DFT results

When a Tc dopant on a Ga site in wurtzite GaN (net spin 2 μB at charge +2 and 1 μB at charge +1) is calculated with DFT (r2SCAN) (remark: from an extrapolated curve; such barriers missed their lab check, and real ones can be far lower), the classical e⁻ capture barrier (CCD curve crossing, q_initial = +2) is 0.30 eV. When the reactant complex of the gas-phase oxidative addition Ru(chd)(CO)2 + HI → RuH(chd)I(CO)2 (singlet; chd: 1,3-cyclohexadiene) is calculated with ωB97M-V//ωB97X-D3(BJ) (remark: not checked against measurements), the ΔH_298 with respect to the isolated reactants is -65.1 kJ mol⁻¹. When an O atom (bonded to 1 In and 2 Ga; 3.78 Å from the defect) at an O vacancy (charge +2; the missing O was bonded to 1 In and 2 Ga; nearest metals Ga at 1.8 Å, Ga at 2.2 Å, In at 2.7 Å, Ga at 3.5 Å and Ga at 3.5 Å) in amorphous In-Ga oxide (In:Ga = 1:2) is calculated with LAK on r²SCAN geometries (remark: such values missed their lab check; a learned potential made the glass; includes a lasting rearrangement of the glass), the electric quadrupole coupling constant C_Q of the O-17 nucleus is -4.55 MHz. We ran PBEsol ΔSCF on HSE06 geometries on a Si atom (bonded to 4 N at 1.72 to 1.79 Å; 1.3 Å into the amorphous Si3N4 from the interface) in a stack of Si3N4 on Si(111) (remark: atoms' shifts narrowly missed their lab check; one small model of the interface; the frozen core made Si's shifts 12% too large in test molecules; includes this model's interface dipole) and found that its Si 2p binding energy shift relative to the average inside the Si layer is 2.34 eV, its initial-state (IS) term of the Si 2p core-level shift (CLS) with the mean line inside the Si taken as zero is 1.36 eV and its final-state contribution to the Si 2p core-level shift relative to the mean line inside the silicon is 0.98 eV. When the neutral complex [Ru(OH)4(H2O)2] in water (octahedral, triplet) is calculated with B3LYP-D4/C-PCM with no outer waters, the shortest distance from Ru to a coordinated hydroxide oxygen is 1.929 angstrom, the longest Ru–OH bond length is 1.952 angstrom, the shortest Ru–OH2 bond length is 2.162 angstrom and the longest Ru–O(aqua) distance is 2.179 angstrom. When the isolated neutral Mg–Ni diatomic system (lowest electronic state found, head-on collision, by centre-of-mass energy) is calculated with scalar-relativistic LDA (remark: not checked against measurements), the closest-approach distance at 1000 eV is 0.4334 angstrom and the closest-approach distance at 3000 eV is 0.2871 angstrom. We ran RPBE ΔSCF on r²SCAN+rVV10 geometries on a surface Al atom (bonded to 6 Ru and 4 Al, and to C of the adsorbate; level with the adsorbate-free surface's top heavy atom) beside reacted GaMe3 (split into CH3Ga (on Ru), CH3 (on Ru) and CH3 (on Al and Ru)) on bare RuAl(110) (coverage 1.00 per nm²) (remark: its lab check passed, but had no case like this; other products may be lower) and found that its Al 2p3/2 BE shift from the substrate signal is 0.54 eV. When one N atom replacing one O atom in amorphous In-Ga-Zn oxide (In:Ga:Zn atomic ratio 5:1:3) (charge +1, as N bonded to an O, with O bonded to In at 2.11 Å, In at 2.15 Å, Ga at 2.28 Å, and N bonded to Ga at 1.90 Å, In at 2.20 Å, In at 2.23 Å) is calculated with DFT (r2SCAN) (remark: a learned potential made the glass), the O-N bond length is 1.539 angstrom, the ω_max of the defect (harmonic, host fixed) is 773 cm-1, the Bader effective charge of that O is -0.91 e and the Bader effective charge of that N is -0.93 e. We ran harmonic transition-state theory on rev-vdW-DF2 on the reaction Co(cyclo[CCHCHCHCH])* → Co* + cyclo[CCHCHCHCH]* on Co/Si-terminated CoSi(100) (remark: this method missed its lab check on barriers; no saddle was found on the path) and found that its log10 of the forward rate coefficient in s⁻¹ at 200 °C is -6.6, its log10 of the forward rate coefficient in s⁻¹ at 300 °C is -2.8, its log10 of the forward rate coefficient in s⁻¹ at 400 °C is -0.1 and its log10 of the reverse rate constant in s⁻¹ at 300 °C, per site at unit coverages is 8.8. We ran scalar-relativistic ωB97M-V on an isolated pair of neutral Be atoms (lowest electronic state found, head-on collision, by centre-of-mass energy) (remark: not checked against measurements) and found that its closest-approach distance at 1000 eV is 0.1266 angstrom and its closest-approach distance at 3000 eV is 0.0567 angstrom. We ran RPBE//rev-vdW-DF2 on CN adsorbed on Si-terminated PtSi(011) (axes b < a < c) (remark: the same calculation in rev-vdW-DF2 missed its lab check) and found that its ΔE_form with CH4, NH3 and H2 gases as the energy reference is 2.49 eV. We ran DD-r²SCAN on a vacancy of Si next to interstitial O in diamond cubic Si (space group Fd-3m) (net spin 1 μB at charge +1 and 0 μB at charge 0) (remark: a lower electronic state was found; such barriers missed their lab check, and real ones can be far lower) and found that its classical hole-capture energy barrier from the crossing of the configuration-coordinate curves, initial charge 0 is 0.08 eV. We ran PBEsol (partly with r²SCAN force constants) + T-matrix and Boltzmann transport on a Ga dopant on an Al site in alpha-Al2O3 (space group R-3c, no. 167) (charge -2, Ga relaxed off the site, no free-carrier scattering, 1e20 defects/cm³) (remark: the same calculation in r2SCAN missed its lab check on dopants that give free carriers; the defect's scattering is probably a little low; may not be converged in the phonon mesh) and found that its κ_lat perpendicular to c at 300 K is 25.1 W m⁻¹ K⁻¹ and its lattice contribution to the thermal conductivity in the c direction at 300 K is 24.9 W m⁻¹ K⁻¹. When a random distribution of Si on the Ru sublattice of hexagonal Ru (space group P63/mmc, no. 194) (6.2 per 100 lattice sites, atoms at rest, averaged over directions) is calculated with r²SCAN + Kubo-Greenwood on PBEsol geometries (remark: not checked against measurements), the ρ_res is 48.1 μΩ cm and the residual electrical resistivity normalized by defect concentration is 7.7 μΩ cm per % of sites. When KNi2In9 (space group P6/mmm) (r2SCAN structure) is calculated with DFT (r2SCAN), the ρ₀λ product along a (constant mean free path approximation) is 27.7 ×10⁻¹⁶ Ω m², the ρ₀λ product along c (constant mean free path approximation) is 17.2 ×10⁻¹⁶ Ω m² and the constant-mean-free-path ρλ (harmonic mean over the three principal axes) is 23.0 ×10⁻¹⁶ Ω m². When interstitial H in α-quartz GeO2 (space group P3121) (charge +1) is calculated with DFT (r2SCAN) (remark: such values missed their lab check), the O 1s XPS binding energy shift from the pristine host (initial-state approximation, one atom 1.0 Å away from the defect center) is 2.78 eV, the O 1s XPS binding energy shift from the pristine host (initial-state approximation, one atom 2.0 Å away from the defect center) is 0.98 eV, the mean initial-state Ge 2p binding energy shift of 2 atoms at 2.4 Å from the defect centre, relative to the pristine crystal is 1.31 eV, the O 1s XPS binding energy shift from the pristine host (initial-state approximation, one atom 2.6 Å away from the defect center) is 0.89 eV, the O 1s XPS binding energy shift from the pristine host (initial-state approximation, one atom 2.7 Å away from the defect center) is 0.92 eV and the O 1s XPS binding energy shift from the pristine host (initial-state approximation, one atom 2.8 Å away from the defect center) is 0.61 eV. We ran DFT (r2SCAN) on a Zn atom (bonded to 5 O; to 4 O without the defect; 2.99 Å from the defect) at an O vacancy holding one H (charge +1; as H on metal; the missing O was bonded to 1 In and 2 Zn; nearest metals Zn at 1.8 Å, In at 2.2 Å, Zn at 2.3 Å, In at 2.8 Å and Ga at 3.1 Å) in amorphous InGaZnO4 quenched at 270 K/ps (remark: not checked against measurements; a learned potential made the glass; includes a lasting rearrangement of the glass; without the cell's charged background, about 0.2 eV higher per unit of positive charge; with the core hole its sign may differ) and found that its initial-state contribution to the Zn 1s binding energy shift from the average over Zn atoms in the defect-free film is -0.25 eV and its initial-state Zn 1s core-level binding energy shift relative to the same atom in the defect-free structure is 0.03 eV. When an ordered monolayer of the thiol C6H6S (R-SH → RS* + H*, R = phenyl, H* on a surface anion) on pristine (111) face of Cu2O (3.23 molecules per nm², 1 per cell) is calculated with BEEF-vdW on rev-vdW-DF2 geometries (remark: not checked against measurements; a non-stoichiometric surface may be more stable; includes a rearrangement of the surface), the energy change per molecule on reaction of the gas with the uncoated surface (negative if energy is released) is -1.77 eV. We ran PBEsol on r²SCAN+rVV10 geometries on a free-standing (011) slab of polar orthorhombic (Pca21) ZrO2 with 8 cation layers (polar axis c, in-plane lattice relaxed, with areas as cut, with 1 × (OH⁻ added on the positive face and H⁺ added on the negative face) per 38 Å² cell) (remark: not checked against measurements) and found that its surface energy per unit area (mean of both faces, relative to the crystal and free H2O at 0 K) is 1.0 J/m2, its E − E_ref (ref.: bulk monoclinic P21/c with isolated H2O at 0 K) is 347.3 meV per cation and its parent bulk phase energy with the monoclinic (P21/c) bulk set to zero is 52.3 meV per cation. We ran r²SCAN-D4//ωB97X-D3(BJ) on the gas-phase dissociative ionization e⁻ + SiBr(NMe2) → Si(NMe2)⁺ + Br + 2 e⁻ (remark: not checked against measurements) and found that its thermodynamic threshold energy at 0 K is 10.38 eV. When the reaction O-H* + Si2H6 → O-SiH3* + SiH4 (first ligand exchange) on alpha-cristobalite SiO2 (101) surface, single silanol coverage 4.9 /nm² (1.63 nm² cell) is calculated with transition-state theory on ωB97M-V//r²SCAN+rVV10 with a CCSD(T) cluster correction (remark: r2SCAN+rVV10 missed its lab check on barriers; a lower path may exist), the log10 of the reaction rate per free site in s⁻¹ from the gas at 1 Torr and 100 °C is -19.4, the log10 of the reaction rate per free site in s⁻¹ from the gas at 1 Torr and 200 °C is -15.0, the log10 of the reaction rate per free site in s⁻¹ from the gas at 1 Torr and 300 °C is -12.1, the log10 of the reaction rate per free site in s⁻¹ from the gas at 1 Torr and 400 °C is -10.0, the log10(k/s⁻¹) from the adsorbed state at 100 °C is -13.8 and the log10(k/s⁻¹) from the adsorbed state at 200 °C is -8.5. When HfCl4 adsorbed on TiN(111) surface with 1 ML of NH at the lattice positions of the next N layer (0.93 nm² cell, gas at 10 Pa) is calculated with transition-state theory on r²SCAN+rVV10 (remark: not checked against measurements), the log₁₀ of the equilibrium fractional surface coverage of the undissociated molecule at 250 °C, reactions excluded is -0.1. We ran transition-state theory on rev-vdW-DF2//r²SCAN+rVV10 on HfCl4 adsorbed on a full inhibitor layer of trimethoxy(propyl)silane (bound by Si(nPr)(OMe)3 → SiC6H15O3* + ½ H2; 1.8 per nm²) on bare Pt(111) (1.67 nm² cell) (remark: not checked against measurements; with estimated vibrations) and found that its Arrhenius activation energy of molecular desorption at 250 °C is 1.02 eV, its log10 k_des (k_des in s⁻¹) for desorption of the intact molecule at 150 °C is 4.0, its log10 k_des (k_des in s⁻¹) for desorption of the intact molecule at 250 °C is 6.3 and its log10 k_des (k_des in s⁻¹) for desorption of the intact molecule at 350 °C is 7.9. We ran RPBE on r²SCAN geometries on Si_W substitutional defect in amorphous W36Si14N50 (mean over sites) (remark: not checked against measurements; a learned potential made the glass; some hops don't start from their lowest state; some hops end in hardly any well; the glass settled further at some sites; some hops differ from the host atom's; sites were chosen for an easy hop of the host's atom) and found that its Ea(vacancy hop) − Ea(W self-hop), from barrier difference minus vacancy binding is -0.97 eV. When the Si–vacancy complex (Si_N–V_N) in beta-Si3N4 (space group P63/m, no. 176) (charge +2, on the N site with 3 Si at 1.73 to 1.74 Å and the N site with 3 Si at 1.73 Å) is calculated with DFT (r2SCAN) (remark: leaves out electrons in basins with no nucleus), the net atomic charge from Bader analysis for one Si atom 1.3 Å from the center of the defect is 1.76 e, the net atomic charge from Bader analysis for one Si atom 1.4 Å from the center of the defect is 2.06 e, the net atomic charge from Bader analysis for one Si atom 1.9 Å from the center of the defect is 2.19 e, the net atomic charge from Bader analysis for one N atom 1.9 Å from the center of the defect is -2.30 e, the average Bader charge of 2 N atoms 2.7 Å from the defect center is -2.29 e and the net atomic charge from Bader analysis for one Si atom 2.8 Å from the center of the defect is 2.83 e. We ran HSE06 on r²SCAN geometries on an O atom (bonded to 1 In, 1 Ga and 1 Zn; 2.67 Å from the defect) at interstitial H (charge -1; as a hydroxyl; nearest metals Ga at 2.3 Å, In at 2.4 Å, In at 2.6 Å, Zn at 2.7 Å and In at 2.9 Å) in amorphous In-Ga-Zn oxide (In:Ga:Zn = 2:1:2) (remark: such values missed their lab check; a learned potential made the glass; metals trap two of the electrons, and in HSE06 such forms are almost never as stable as charge +1) and found that its electric quadrupole coupling constant C_Q of the O-17 nucleus is 4.88 MHz. We ran r²SCAN+rVV10 on a surface Ga atom (bonded to 3 As, and to Cl of the adsorbate; 0.2 Å below the adsorbate-free surface's top heavy atom) beside reacted SiH2Cl2 (split into ClH2Si (on As) and Cl (on Ga)) on bare, unpassivated (110) GaAs (coverage 0.74 per nm²) (remark: other products may be lower) and found that its shortest Ga–As bond length is 2.43 angstrom, its length of the longest gallium–arsenic bond is 2.55 angstrom and its distance from surface Ga to the bonded Cl atom of the adsorbate is 2.19 angstrom. When β-Ga2O3 (C2/m) with 2.78% H occupancy of the O sublattice (N_H = 1.6×10²¹ cm⁻³) (periodic array of neutral dopants, site beside 3 Ga (1 of them tetrahedral), at the undoped r2SCAN lattice, site symmetry m, no spin-orbit coupling) is calculated with DFT (r2SCAN) (remark: not checked against measurements; another form is close in energy, and other methods may prefer it), the Fermi energy above the conduction band edge for jellium doping of the pure host to the same electron density is 1.364 eV. We ran DFT (r2SCAN) on an In atom (bonded to 6 O; to 5 O without the defect; 3.50 Å from the defect) at an O vacancy holding one H (charge +1; as H on metal; the missing O was bonded to 4 In; nearest metals In at 2.0 Å, In at 2.1 Å, In at 2.2 Å, In at 2.8 Å and In at 3.7 Å) in In-Ga-Zn oxide (amorphous, 4:1:1 metal atomic ratio) (remark: such values missed their lab check, which had only other elements; a learned potential made the glass) and found that its ¹¹⁵In quadrupolar coupling constant C_Q is -211 MHz and its asymmetry parameter η of the electric field gradient tensor is 0.42. We ran transition-state theory with Eckart tunneling on PW6B95-D3(BJ)//ωB97X-D3(BJ) on the gas-phase ligand exchange NiCl2 + Si2H6 → NiHCl + SiH3SiH2Cl (remark: not checked against measurements) and found that its decadic logarithm of the reaction rate constant in cm³ per molecule per second at 100 °C in the high-pressure limit is -18.1, its decadic logarithm of the reaction rate constant in cm³ per molecule per second at 200 °C in the high-pressure limit is -17.1, its decadic logarithm of the reaction rate constant in cm³ per molecule per second at 300 °C in the high-pressure limit is -16.5 and its decadic logarithm of the reaction rate constant in cm³ per molecule per second at 400 °C in the high-pressure limit is -16.0. We ran DFT (r2SCAN) on an O atom (bonded to 3 In and 1 Zn; 2.84 Å from the defect) at an O vacancy holding one H (charge +1; as H on metal; the missing O was bonded to 3 In and 1 Zn; nearest metals Zn at 2.1 Å, In at 2.1 Å, In at 2.6 Å, In at 3.1 Å and In at 3.2 Å) in amorphous In-Zn oxide (In:Zn = 1:2) (remark: such values missed their lab check; a learned potential made the glass) and found that its electric quadrupole coupling constant C_Q of the O-17 nucleus is -1.91 MHz and its asymmetry parameter η of the electric field gradient tensor is 0.17. When CH2 adsorbed on Ir(111) precovered with 7.8 CO per nm² (1.03 nm² cell) is calculated with rev-vdW-DF2 (remark: the layer rearranges into a higher form than its reference, and a lower one may exist), the adsorbate net charge from Bader charge analysis is -0.20 e, the work function change upon adsorption, ΔΦ is -0.11 eV and the ω_max of the adsorbate (harmonic) is 2985 cm-1.